Computed values

When Ni replacing Ge in rutile germanium dioxide (net spin 0 μB at charge 0 and 1 μB at charge -1) is calculated with HSE06 (remark: such barriers missed their lab check, and real ones can be far lower), the Marcus barrier height for electron trapping at the defect with charge 0 is 0.70 eV, the height of the crossing point above the initial-state minimum in the configuration coordinate diagram, hole capture at q = -1 is 0.01 eV and the Marcus activation energy for hole capture by the defect in charge state -1 is 0.01 eV.

When Hf0.5Zr0.5O2:(Y,H) in the polar Pca2₁ phase, 3.12% cation-site Y and 1.56% anion-site H (stress-free, one quasi-random Zr16Hf15YO63H cell, uniform polarization reversal with the polar and spacer layers swapping roles) is calculated with r2SCAN (remark: not checked against measurements), the ΔE between final and initial polarization states, E_final − E_initial, with dopants kept on their original sites is 10.3 meV per formula unit and the half the switched polarization along c is 50.3 μC/cm².

When a single V atom adsorbed on W(100) is calculated with transition-state theory on r2SCAN+rVV10 (remark: this method missed its lab check on barriers; the program warned about an electronic state; the slab's magnetism may be an artefact; the prefactor is assumed, and may be tenfold off), the exchange rate per path with a surface atom at 25 °C is 2.9e-24 s⁻¹, the exchange rate per path with a surface atom at 100 °C is 6e-17 s⁻¹, the exchange rate per path with a surface atom at 250 °C is 1.4e-08 s⁻¹ and the exchange rate per path with a surface atom at 400 °C is 0.00058 s⁻¹.

When zinc blende ZnO with Na on 16.7% of the cation sites and In on 16.7% of the cation sites (stress-free, one quasi-random Zn32Na8In8O48 cell) is calculated with r2SCAN+rVV10 (remark: the same calculation in HSE06 missed its lab check), the calculated band-gap energy (counting any defect levels) is 0.68 eV.

When polar orthorhombic Hf0.25Zr0.75O2 (space group 29) with cation-site Ba at 6.25% and compensating O vacancies on 3.12% of the O sublattice (stress-free, one quasi-random Zr23Hf7Ba2O62 cell, uniform polarization reversal with oxygen crossing the cation planes, through Pbcm) is calculated with r2SCAN (remark: the same calculation in r2SCAN+rVV10 missed its lab check; real films switch at far lower fields), the intrinsic E_c from the steepest slope of the path (forward) is 16.0 MV/cm and the backward intrinsic coercive field (maximum-slope estimate from the switching path) is 15.9 MV/cm.

We ran rev-vdW-DF2 on r2SCAN+rVV10 geometries on the reaction Si-C + HCl → Si-Cl + H-C of one molecule with one Si-C bond in H-free a-SiO_xC_y with 9 at.% C (cell composition Si42C10O64) (at one 1.97 Å bond picked for a low transition state, with the attacked Si bonded to 2 O and 2 C, and the leaving C to 4 Si at angles of 84°, 104° and 129° to the bond) (remark: the same calculation in r2SCAN+rVV10 missed its lab check on reaction energies; the glass is a bond-switching model) and found that its E(product) − E(empty glass) − E(free molecule) is 0.37 eV.

We ran r2SCAN+rVV10 on the reaction Hf-O + CH3OH → Hf-OCH3 + H-O of one molecule with one Hf-O bond in a-HfSiO4 (at one 2 Å bond picked for a low transition state, with the attacked Hf bonded to 6 O, and the leaving O to 1 Si and 1 Hf at an angle of 164° to the bond, at the transition state) (remark: a learned potential made the glass; other bonds change too) and found that its magnitude of the imaginary frequency with all other glass atoms fixed is 157 cm^-1, its distance between the attacked Hf and the leaving O is 2.24 Å, its internuclear distance r between the attacked hafnium and the oxygen of the attacking molecule is 2.29 Å, its O(molecule)–H(transferred) distance is 1.13 Å and its interatomic distance between the departing O and the migrating H is 1.30 Å.

We ran r2SCAN with a full core hole on an O atom (neighbours Ga at 1.88 Å (which has 4 O), Zn at 2.01 Å (4 O), Zn at 2.03 Å (4 O), Zn at 2.03 Å (4 O)) in amorphous Ga-Zn oxide (Ga:Zn = 2:1) (defect-free, quenched sample 4, 1 eV broadening, energy scale calibrated to ZnO's measured peak) (remark: not checked against measurements; a learned potential made the glass) and found that its oxygen K-edge photoabsorption cross section at peak 1 of 3 is 1.69 Mb, its O K-edge absorption cross section at the 2nd of 3 peaks is 0.75 Mb and its peak absorption cross section σ_peak at the oxygen K edge (3rd peak out of 3) is 0.37 Mb.

When the etch step (*O)SiF(CH3)2 + H2O(g) → *OH + SiF(CH3)2(OH)(g) (H2O breaking the last Si-O back bond) on (101) surface of α-cristobalite SiO2 with a single-silanol density of 4.9 nm⁻² (1.63 nm² cell) is calculated with HSE06-D3(BJ)//r2SCAN+rVV10 with a ωB97M-V cluster correction (remark: not checked against measurements), the reactant adsorption energy (negative if bound) is -0.65 eV, the reaction energy from separated reactants to separated products is 0.52 eV, the ΔE_rxn from isolated reactants to adsorbed products (before desorption) is -0.30 eV and the desorption energy of the gas-phase product is 0.82 eV.

We ran DD-PBE0 on HSE06 geometries on Ta replacing Ga in β-gallium oxide in C2/m, #12 (charge +1, spin 1/2, on the Ga site with 6 O at a mean 2.00 Å, about Cs symmetry, nucleus: Ta with 6 O at 1.97 to 2.14 Å, part of the defect and with the most spin) (remark: sensitive to the k-mesh) and found that its N↑ − N↓ in the atom's Voronoi cell is 0.726 electrons.

When the gas-phase oxidative addition MoHCp(CO)2 + CH3OH → MoH2(CH3O)Cp(CO)2 is calculated with ωB97X-D3(BJ) (remark: a species has a lower, rearranged form), the O–H distance in the product (broken bond) is 2.41 Å, the Mayer bond order of the broken O-H bond in the product is 0.00, the d(Mo–O) of the new bond in the product is 2.03 Å, the Mayer bond order of the product's new molybdenum–oxygen bond is 0.79, the d(Mo–H) of the new bond in the product is 1.70 Å and the Mayer bond order of the product's new molybdenum–hydrogen bond is 0.74.

We ran a mean-field microkinetic model on RPBE//rev-vdW-DF2 (worse than guessing on published processes) on thermal ALD of Ti5Si3 on Si/Ti-terminated Ti5Si3(0001) from TiCpCl3, then SiH2I2 (doses: 10 Pa for 2 s then 100 Pa for 10 s, with 5 s purges) (remark: this model missed its lab check; the model has no sink for the precursor's carbon, so any that stays limits growth; etching; that may be false, as this functional puts deposition too far uphill; the amount may depend on the film's assumed reach; etching may be this functional's error) and found that its net number of Si atoms deposited per unit area per cycle at 300 °C is -4.8 atoms/nm² and its net number of Ti atoms deposited per unit area per cycle at 300 °C is -8.1 atoms/nm².